With r2SCAN+rVV10 on r2SCAN geometries, we obtain for the recoil ejection of C from the surface of free-standing single-layer graphene (0 K, 3.91 nm² cell, outermost C kicked outward along the normal, 3 C-C bonds to the surface) (remark: the same calculation in r2SCAN missed its lab check on differences between elements' cohesive energies; may be of another electronic state than r2SCAN's) an unrelaxed binding energy of C (cost of removal as a neutral atom, all atoms fixed) of 15.54 eV.